First-principles data

α-quartz SiO2(0001) with 9.7 geminal silanols per nm², after 6.3 exchanges per nm² of OH for Cl, one impact of a neutral 50 eV Ar atom, incident along the normal, aimed at a point 0.1 Å from the highest Si atom, on a line that passes 1.97 Å from Cl 2.7 Å above the top and 1.32 Å from H 1.7 Å above the top, slab at 0 K, depths below the host's highest atom, negative above it; r²SCAN molecular dynamics (remark: one trajectory, not a mean); shortest projectile–atom distance in the 26.5 fs snapshot: 2.13 Å; shortest projectile–atom distance in the 30.9 fs snapshot: 2.04 Å; shortest projectile–atom distance in the 39.8 fs snapshot: 1.62 Å; shortest projectile–atom distance in the 87.7 fs snapshot: 3.14 Å; shortest projectile–atom distance in the 209 fs snapshot: 3.13 Å; shortest projectile–atom distance in the 331 fs snapshot: 3.85 Å
vapor-phase protonolysis of Zr(N(CH3)2)4 with HCl, yielding Zr(N(CH3)2)3Cl + HN(CH3)2; ωB97X-D3(BJ); length of the reacting Zr–N bond in the first reactant: 2.05 Å; Mayer bond order of the reacting Zr-N bond in the first reactant: 0.90; Hirshfeld charge of Zr in the first reactant: 0.67 e; d(H–Cl) of the reacting bond in the second reactant: 1.28 Å; Mayer bond order (MBO) of the reactive H–Cl bond in the second reactant: 0.99
reaction of adsorbed 1,5-cyclooctadiene with adsorbed O to give cyclo[CCH2CH2CHCHCH2CH2CH]* and OH* on Rh(100), cod: 1,5-cyclooctadiene; r²SCAN+rVV10//rev-vdW-DF2 (remark: not checked against measurements); ΔE_rxn (species adsorbed separately): -0.50 eV
gaseous Co(SiH3)(CO), name: carbonyl(silyl)cobalt; ωB97M-V//ωB97X-D3(BJ) (remark: spin-contaminated); E(cation, rearranged minimum) − E(cation, neutral geometry): -1.20 eV
clean AlN(10-10) surface after uptake of 13.0 Cl atoms/nm², reaction Cl(g) → Cl(surface), cell area 0.93 nm²; rev-vdW-DF2//r²SCAN+rVV10 (remark: not checked against measurements; a rebuilt layer, which a real surface needn't reach); cumulative average reaction energy up to this coverage, starting from zero: -2.69 eV
amorphous Sc2O3 network, one N2 molecule, guest stationary in the most stable position of one cell, its centre 1.29 Å from the nearest atom of the empty glass, nearest guest–host pair N–Sc at 2.36 Å; r²SCAN+rVV10 (remark: a learned potential made the glass; bonds of the glass change; for the intact gas, which may also react with the glass); highest harmonic eigenfrequency of the guest with the glass immobilised: 2400 cm-1; harmonic wavenumber ν̃ of the 2nd highest guest mode in a rigid glass matrix: 380 cm-1; 3rd highest harmonic eigenfrequency of the guest with the glass immobilised: 320 cm-1; rigid-host harmonic frequency ω of guest mode 4 (in descending order of frequency): 280 cm-1; rigid-host harmonic frequency ω of guest mode 5 (in descending order of frequency): 220 cm-1; rigid-host harmonic frequency ω of guest mode 6 (in descending order of frequency): 190 cm-1
InP (space group P63mc), wurtzite structure, in shear on (0001) along [2-1-10], other stresses relaxed; PBEsol (remark: the same calculation in r2SCAN missed its lab check); τ_ideal (true shear stress, first peak): 4.98 GPa
adsorbate-free Ir(111), band of the umbrella of CH3 bonded to Ir (one mode per cell) at the reacting site after the step GaMe3 → GaMe2* + Me*, simulation cell of 1.0 nm²; rev-vdW-DF2 (remark: such values missed their lab check in r2SCAN+rVV10; the product may have lower forms); harmonic frequency: 1168 cm-1
initially clean TiN(100) surface with O added to a coverage of 8.4 × 10¹⁴ cm⁻², recoil ejection of TiO from the surface, outward normal kick, whole TiO moiety with shared ligands, anchored by 1 Ti-N, 3 Ti-O and 1 O-Ti bonds, Ti 0.25 Å below the highest atom, 0.71 nm² cell, 0 K; r²SCAN molecular dynamics (remark: not checked against measurements); outward translational energy of desorbed TiO (estimated, 16.47 eV recoil): 0.40 eV; outward translational energy of desorbed TiO (estimated, 22.27 eV recoil): 7.05 eV
m-hafnium oxide, nitrogen-tantalum pair (N_{O}–Ta_{Hf}), charge -1, spin 1/2, on the O site with 4 Hf at a mean 2.20 Å, about C1 symmetry, nucleus: Hf with 6 O at 2.06 to 2.26 Å and 1 N at 2.11 Å, 3.48 Å from the atom with the most spin; HSE06 (remark: hardly checked against measurements for such a metal; the isotropic part lacks core polarization); ¹⁷⁷Hf A-tensor eigenvalue of smallest magnitude: 19.5 MHz; principal component of A(¹⁷⁷Hf) with the second-largest magnitude: 21.0 MHz; hafnium-177 hyperfine interaction tensor eigenvalue farthest from zero: 21.6 MHz
monoclinic gallium oxide, osmium-on-gallium substitution (Os_{Ga}), charge +2, spin 3/2, on the Ga site with 6 O at a mean 2.00 Å, about Cs symmetry, nucleus: Ga with 4 O at 1.81 to 1.90 Å, 3.41 Å from the atom with the most spin, mean of 2 alike; PBEsol on HSE06 geometries; ⁶⁹Ga quadrupole coupling constant: 26.1 MHz; Voronoi atomic spin population ρ: 0.010 electrons
fluorine-passivated α-Al2O3(0001) with 10.2 fluorine atoms per nm², reaction Al* + F* + CH3SH(g) → Al(SCH3)* + HF(g) at a top Al atom (originally bonded to 3 F and 3 O), reconstructed surface, 1.37 nm² cell; ωB97M-V//r²SCAN+rVV10 (remark: not checked against measurements; the surface has many rebuilt forms, and lower ones may exist); energy change on ligand uptake: -0.01 eV
silicon vacancy close to the interface between a SiO2 overlayer and 4H-SiC(1-100), 1.0 Å deep in the 4H-SiC at interface 1, bonded to 3 C atoms and 1 O atoms; HISS (remark: one site in one model; the defect moves or rebonds away from this site; includes a wider rearrangement of the stack; the same calculation in HSE06 missed its lab check); thermodynamic transition level ε(+2/+1) relative to the 4H-SiC valence band maximum: 1.06 eV; thermodynamic transition level ε(+1/0) relative to the 4H-SiC valence band maximum: 2.03 eV; thermodynamic transition level ε(0/-1) relative to the 4H-SiC valence band maximum: 2.53 eV
diamond(111), with one H on each top C atom, after replacing 18.3 H per nm² by F, removal of one surface atom as CF(g), cell area 0.88 nm²; HSE06//r²SCAN+rVV10 (remark: not checked against measurements; an upper bound); energy cost of removal at the easiest site found, with any ligands abstracted from the surface: 9.30 eV
bare C54-TiSi2(001), N atom (bonded to 2 C and Hf; one of 2 alike) of intact adsorbed Hf(NEtMe)4, coverage 0.64 per nm²; r²SCAN ΔSCF on r²SCAN+rVV10 geometries (remark: its lab check passed, but had no case like this; the thin slab distorts; the surface is metastable, as it has a lower form; the hole is probably overscreened in this small cell; a charge-transfer final state, so the main line may lie higher); EB(N 1s) (EF = 0, calibrated to one experimental line): 398.24 eV
gas-phase dissociative ionization e⁻ + SbH2(OSiMe3) → SbH(OSiMe3) + H⁺ + 2 e⁻; r²SCAN-D4//ωB97X-D3(BJ) (remark: not checked against measurements); reaction threshold energy from thermochemistry at 0 K: 16.23 eV
monoclinic zirconia, chlorine-lanthanum pair (Cl_{O}–La_{Zr}), charge +1, spin 1/2, on the O site with 3 Zr at a mean 2.09 Å, about C1 symmetry, nucleus: O with 3 Zr at 2.22 to 2.32 Å and 1 Cl at 2.35 Å, with the most spin; PBEsol on HSE06 geometries (remark: this charge is never the stable one); isotropic hyperfine interaction with the oxygen-17 nucleus: -26.9 MHz; anisotropic ¹⁷O hyperfine coupling constant b (A∥ = a + 2b): -86.6 MHz; ¹⁷O quadrupole coupling constant: -8.69 MHz; Voronoi atomic spin population ρ: 0.567 electrons
bare Al(111), Cl atom (bonded to Mo, and to Al of the surface; one of 4 alike) of intact adsorbed MoCl5, coverage 0.91 per nm²; RPBE ΔSCF on r²SCAN+rVV10 geometries (remark: its lab check passed, but had no case like this; may be in another magnetic state); EB(Cl 2p3/2) (EF = 0, calibrated to one experimental line): 198.06 eV
molybdenum disilicide (space group P6_222, no. 180), C40 crystal, shear plane (11-21), shear direction [1-100], cell otherwise free to relax; r2SCAN (remark: treated as a metal, though r2SCAN gives it a small gap); minimum eigenvalue of the acoustic tensor at 17.5% shear strain: 49.2 GPa
bare Ge(100) p(2×2) surface with tilted dimers, Ru atom (bonded to 7 C, and to 3 Ge of the surface) of intact adsorbed Ru(EtCp)2, at a coverage of 0.78/nm²; HSE06 ΔSCF on r²SCAN+rVV10 geometries (remark: not checked against measurements; partly dissociated, with a bond stretched by over 18%; less sure for a transition metal in a compound); core-level Ru 3d5/2 binding-energy shift (relative to Ru bonded to 10 C in gaseous Ru(EtCp)2): -0.33 eV
Si diffusion along the Σ3(111)[1-10] symmetric tilt GB in bcc Mo; r2SCAN (remark: this method missed its lab check); segregation energy referenced to the solute's lowest-energy site in bulk Mo (negative values favor segregation): -0.96 eV
tetragonal barium titanate, potassium interstitial (K_{i}); r²SCAN with HSE06 band edges (remark: the perfect host is probably unstable at 0 K; a lower state may be missing); highest stable charge state: 1 e; lowest stable charge state: 0.00 e
Si diffusion along the Σ3 (110) twist grain boundary in bcc W; r2SCAN (remark: this method missed its lab check); migration barrier of the Si_W–V_W complex in the [1-12] direction: 1.97 eV; migration barrier of the Si_W–V_W complex in the [1-1-1] direction: 1.91 eV
quartz-type germanium dioxide, yttrium-on-germanium substitution (Y_{Ge}), charge +1, spin 1, about C1 symmetry, nucleus: O with 1 Ge at 1.71 Å and 1 Y at 2.07 Å, 2.78 Å from the atom with the most spin; HSE06 (remark: a lower, rearranged state exists; the ground state is unsure); ¹⁷O HFC principal value Aii (lowest in magnitude): -6.09 MHz; ¹⁷O principal hyperfine coupling constant (middle by magnitude): -6.41 MHz; ¹⁷O HFC principal value Aii (greatest in magnitude): -15.6 MHz; core-polarization contribution to the ¹⁷O isotropic hyperfine coupling constant: 2.40 MHz
gas-phase silylation reaction ReCl5 + SiH2Cl2 → Re(SiHCl2)Cl4 + HCl; r²SCAN-D4//ωB97X-D3(BJ) (remark: not checked against measurements; strong spin-orbit coupling is left out; an atom bridges the metal and another atom in the product); 298 K reaction enthalpy: 46.1 kJ mol⁻¹
zinc-blende AlP (space group F-43m), interstitial Ni, neutral; PBEsol (partly with r²SCAN force constants) + T-matrix (remark: not checked against measurements); lowest resonance frequency of phonon scattering from scattering phase shifts, sharp and broad resonances alike: 1.8 THz
amorphous indium-gallium oxide (1:2 In:Ga), Ga atom (bonded to 4 O; 3.69 Å from the defect) at an O vacancy holding one H (charge +1; as H on metal; the missing O was bonded to 1 In and 2 Ga; nearest metals Ga at 1.9 Å, In at 2.2 Å, Ga at 2.3 Å, Ga at 3.1 Å and Ga at 3.7 Å); r2SCAN (remark: such values missed their lab check; a learned potential made the glass); gallium-71 quadrupolar coupling C_Q: 17.5 MHz; asymmetry parameter η of the electric field gradient tensor: 0.57
tetragonal (P42/nmc) Hf0.5Zr0.5O2 with Ca on 3.12% of the cation sites and W on 3.12% of the cation sites, stress-free, one quasi-random Hf15Zr15CaWO64 cell; LDA (remark: the same calculation in r2SCAN+rVV10 missed its lab check); E − E_Pca2_1: 24.8 meV per formula unit
Ag self-diffusion in bulk fcc Ag; r2SCAN (remark: this method missed its lab check); migration barrier of the Ag vacancy: 0.61 eV; migration barrier of the Ag self-interstitial: 0.07 eV
SiH2Cl adsorbed on Ni-terminated δ-Ni2Si(100) (axes b < a < c) precovered with 2.9 PF3 per nm², 1.05 nm² cell; rev-vdW-DF2 (remark: the layer rearranges into a higher form than its reference, and a lower one may exist); smallest bond length between Si of the adsorbate and Ni of the surface: 2.22 Å; minimum Si-Si bond length between adsorbate and surface: 2.92 Å; smallest bond length between H of the adsorbate and Ni of the surface: 1.64 Å; longest Si-H bond length in the adsorbate: 1.66 Å; Si–Cl bond length in the adsorbate: 2.07 Å
zinc-blende SiGe, gallium-vacancy pair (Ga_{Si}–V_{Ge}), ordered alloy, total magnetic moment 0 μB for q = +1 and 1 μB for q = 0; HISS (remark: the same atoms are lower as another defect; the carrier changes its orbital on the way; such barriers missed their lab check, and real ones can be far lower); hole capture barrier Eb (classical, CCD, initial charge state q = 0): 0.00 eV
the gas-phase insertion SiHCl3 + GeH2 → GeH2ClSiHCl2; CCSD(T)//ωB97X-D3(BJ) (remark: the same calculation in ωB97M-V missed its lab check on activation energies; its basis overbinds saddles with such heavy atoms, so the barrier is probably too low); 298 K activation enthalpy for the singlet channel measured from the separated-reactant asymptote: 11.5 kJ mol⁻¹